Calculated properties

We ran HSE06 on r²SCAN geometries on an In atom (with a share of the trapped electrons; neighbours O at 2.12, 2.14 and 2.19 Å; nearest metal Zn at 2.57 Å; 3.12 Å from the defect) at interstitial H (charge -1; as a hydroxyl; nearest metals Zn at 2.6 Å, In at 2.7 Å, Ga at 2.7 Å, Zn at 2.8 Å and Ga at 2.9 Å) in amorphous InGaZnO4 with a low mass density of 4.75 g cm⁻³ (remark: such values missed their lab check, which had only other elements; a learned potential made the glass; metals trap two of the electrons, and in HSE06 such forms are almost never as stable as charge +1; includes a lasting rearrangement of the glass) and found that its QCC C_Q for In-115 is -426 MHz and its EFG asymmetry parameter η is 0.62.